Calculated properties

HSE06 on r2SCAN geometries run on low-density a-InGaZnO4 model with ρ = 5.53 g·cm⁻³, O atom (bonded to 2 Ga and 1 Zn; 3.85 Å from the defect) at an O vacancy holding one H (charge -1; as H on metal; the missing O was bonded to 1 In, 1 Ga and 1 Zn; nearest metals Zn at 1.8 Å, In at 2.4 Å, Ga at 2.8 Å, In at 2.9 Å and Zn at 3.0 Å) (remark: such values missed their lab check; a learned potential made the glass; metals trap two of the electrons, and in HSE06 such forms are almost never as stable as charge +1; includes a lasting rearrangement of the glass) finished: C_Q(¹⁷O) = 5.48 MHz